Calculated properties

crystal  space group  system  method  remark  result
α-alumina  No. 167  Hᵢ–Mg_Al pair, net spin 2 μB at charge +2 and 1 μB at charge +1  HISS + one-dimensional multiphonon theory with HSE06 coupling  it has rearranged away from the named sites; one charge is never the lowest (negative U); such values missed their lab check badly, and real capture can be far faster  hole capture cross section by direct multiphonon emission at room temperature for the defect in charge state +1 3.2e-18 cm²
monoclinic zirconia  No. 14  point defect As_Zr, net spin 1 μB at charge 0 and 0 μB at charge -1  DD-r²SCAN + one-dimensional multiphonon theory with HSE06 coupling  one charge is never the lowest (negative U); the host also self-traps holes; other routes probably dominate; such values missed their lab check badly, and real capture can be far faster  hole capture cross section by direct multiphonon emission at room temperature for the defect in charge state -1 6.4e-18 cm²
wurtzite gallium nitride  -  V_Ga–O_N pair, net spin 2 μB at charge 0 and 1 μB at charge -1  HISS + one-dimensional multiphonon theory with HSE06 coupling  the spin is unsure; from an extrapolated curve; other routes probably dominate; such values missed their lab check badly, and real capture can be far faster  electron trapping cross-section at room temperature, direct multiphonon mechanism, trap charge 0 before capture 1.6e-24 cm²; hole capture cross section by direct multiphonon emission at room temperature for the defect in charge state -1 1.5e-18 cm²
beta-silicon nitride  -  V_N–B_Si pair, on the N site with 3 Si neighbours at a mean 1.73 Å, net spin 0 μB at charge +2 and 1 μB at charge +1  HSE06 + one-dimensional multiphonon theory  one charge is never the lowest (negative U); such values missed their lab check badly, and real capture can be far faster  hole capture cross section by direct multiphonon emission at room temperature for the defect in charge state +1 1.3e-20 cm²; hole capture cross section by direct multiphonon emission at 150 K for the defect in charge state +1 9.2e-22 cm²; hole capture cross section by direct multiphonon emission at 450 K for the defect in charge state +1 4.2e-20 cm²; direct multiphonon hole capture coefficient at room temperature for the defect in charge state +1 1.5e-13 cm³/s; activation energy of the hole capture cross section near 300 K for charge state +1 0.08 eV
zinc-blende silicon carbide  -  point defect Si_C, net spin 1 μB at charge +1 and 0 μB at charge 0  DD-r²SCAN + one-dimensional multiphonon theory with HSE06 coupling  the carrier changes its orbital on the way; from an extrapolated curve; such values missed their lab check badly, and real capture can be far faster  hole capture cross section by direct multiphonon emission at room temperature for the defect in charge state 0 1.7e-14 cm²
monoclinic hafnium oxide  No. 14  V_O–Ti_Hf pair, on the O site with 3 Hf neighbours at a mean 2.08 Å, net spin 2 μB at charge 0 and 1 μB at charge -1, in a metastable form at charge -1  DD-r²SCAN + one-dimensional multiphonon theory with HSE06 coupling  such values missed their lab check badly, and real capture can be far faster  electron trapping cross-section at room temperature, direct multiphonon mechanism, trap charge 0 before capture 6.9e-18 cm²
rutile TiO2  P42/mnm  vanadium (V, which isn't a vacancy) on Ti's site, net spin 1 μB at charge 0 and 2 μB at charge -1  HISS + one-dimensional multiphonon theory with HSE06 coupling  depends on the cell's size; such values missed their lab check badly, and real capture can be far faster  electron trapping cross-section at room temperature, direct multiphonon mechanism, trap charge 0 before capture 1.5e-16 cm²
diamond cubic silicon  No. 227  Oᵢ–N_Si pair, net spin 1 μB at charge 0 and 0 μB at charge -1  HSE06 + one-dimensional multiphonon theory  such values missed their lab check badly, and real capture can be far faster  electron trapping cross-section at room temperature, direct multiphonon mechanism, trap charge 0 before capture 3.2e-14 cm²; electron trapping cross-section at 150 K, direct multiphonon mechanism, trap charge 0 before capture 5.8e-14 cm²; electron trapping cross-section at 450 K, direct multiphonon mechanism, trap charge 0 before capture 2.2e-14 cm²; Cn (300 K, direct multiphonon capture, defect charge q = 0 before capture) 6.7e-07 cm³/s; thermal activation energy of σn near 300 K, electron capture at q = 0 -0.02 eV